DFT results

ordered W0.5Mo0.5 (P2_1/m) by PBE → shortest distance from W to another atom 2.743 Å
rock-salt germanium selenide (Fm-3m) by rev-vdW-DF2 → formation energy -0.25 eV per atom [observed: GeSe (Pnma): formation enthalpy -50.3 kJ/mol (298.15 K)]
BaSrSi4 (I-4m2), +1.5% biaxial strain in the (001) plane, other dimensions held by PBE → computed band gap 0.00 eV
TaNbP2 (Imm2), Imm2 order with 50% unlike pairs by SevenNet-0 (machine-learned potential) → energy relative to the Imm2 order with 33% unlike pairs -0.805 meV/atom
bismuth thiophosphate (BiPS4) (I-4) by PET-OMAD-S+D3(BJ) (machine-learned potential) → shear modulus (Hill average) 17.74 GPa, Young's modulus (Hill average) 46.91 GPa, elastic constant C11 83.20 GPa, elastic constant C12 34.47 GPa, elastic constant C13 34.28 GPa, elastic constant C33 44.64 GPa
Al2GaN3 (Immm) by LDA → volume 8.5 Å³ per atom
SnS2 (Fd-3m) by PBE+D3(BJ) → density 4.367 g/cm³, mean distance to the nearest neighbour 2.582 Å, lattice constant a 10.36 Å, shortest distance from Sn to another atom 2.582 Å [observed: SnS2 (α): density 4.5 g/cm³]
phenacite-type germanium nitride, P63/m before relaxation by LDA → computed smallest direct gap 2.193 eV